Calculated properties

When LaScSi2O7 [C2] (at 16 GPa) is calculated with DFT (PBEsol) (remark: doubtful), the effective mass of electrons is 0.83 m_e.
We ran r2SCAN meta-GGA on Hf1 Mo2 N3 [C2/m] and found that its cell parameter a is 12.47 Å, its b lattice parameter is 2.956 Å, its lattice constant c is 7.633 Å, its density is 10.76 g/cm^3, its mean nearest-neighbor separation is 2.188 Å and its conventional-cell β is 115.2 degrees.